First-principles data

r2SCAN+rVV10 gives a neutral Si atom on As's site in bare GaAs(111)A-(2×2) (1.66 nm² simulation cell) (remark: a carrier lies partly on the slab's underside) a mean length of the Si atom's bonds to the host (in the second atomic layer (a fourfold site)) of 2.41 Å, a mean length of the Si atom's bonds to the host (in the second atomic layer (a threefold site)) of 2.39 Å, a mean Si-host bond length in the third subsurface layer of 2.38 Å and an average Si–host bond length for Si in the sixth atomic layer of 2.38 Å.